Computed values

At the HISS level, Si on Ga's site with added H near the interface of Al2O3 on cation-terminated In0.5Ga0.5As(001) (distance into In0.5Ga0.5As from interface 1: 3.7 Å (upper cation-terminated (001) face of In0.5Ga0.5As, Al2O3 overlayer)) (remark: one site in one model; the passivant doesn't stay bonded at the defect; includes a wider rearrangement of the stack; not checked against measurements) shows a passivation reaction energy (negative if exothermic) exchanging atoms with H2 molecules (Fermi level at mid-gap of In0.5Ga0.5As) of 0.68 eV.
At the HISS level, the H-decorated V_N near the interface between Al2O3 and GaN(0001) (in the GaN, 1.5 Å away from interface 1 with Al2O3, gallium face (0001)) (remark: one site in one model; the defect moves or rebonds away from this site; includes a wider rearrangement of the stack; the passivant doesn't stay bonded at the defect; its depth differs with its charge; not checked against measurements) shows a passivation reaction energy (negative if exothermic) exchanging atoms with H2 molecules (Fermi level at mid-gap of GaN) of 0.42 eV.
At the r²SCAN level, an N dangling bond (backed by two Si) with added H near the interface of Si3N4 on the polar faces of Al0.25Ga0.75N (1.8 Å from the N-face Al0.25Ga0.75N (000-1) interface (interface 2) into the amorphous Si3N4) (remark: one site in one model; a lower structure may be missing; not checked against measurements) shows a passivation reaction energy (negative if exothermic) exchanging atoms with H2 molecules (Fermi level at mid-gap of Al0.25Ga0.75N) of -2.01 eV.
At the HSE06 level, the V_C-H complex near the interface of SiO2 on polar 4H-SiC faces (at a depth of 3.8 Å in 4H-SiC, measured from interface 1 between its Si face (0001) and SiO2) (remark: one site in one model; not checked against measurements) shows a passivation reaction energy (negative if exothermic) exchanging atoms with H2 molecules (Fermi level at mid-gap of 4H-SiC) of -0.46 eV.